Simulation summary

Within optB86b-vdW on r2SCAN geometries, Rh in solid solution in Au in Fm$\bar{3}$m, cubic (remark: the same calculation in r2SCAN missed its lab check on differences between solutes) is found to have an activation energy for vacancy-mediated diffusion at equilibrium, referenced to the most stable site of 2.01 eV.

Rh in solid solution in Al in Fm$\bar{3}$m, cubic was studied in optB86b-vdW on r2SCAN geometries (remark: the same calculation in r2SCAN missed its lab check on differences between solutes), where its activation energy for vacancy-mediated diffusion at equilibrium, referenced to the most stable site equals 1.87 eV.

Ni in solid solution in W in Pm$\bar{3}$n, cubic was studied in r2SCAN meta-GGA (remark: this method missed its lab check on differences between solutes), where its activation energy for vacancy-mediated diffusion at equilibrium, referenced to the most stable site equals 6.68 eV.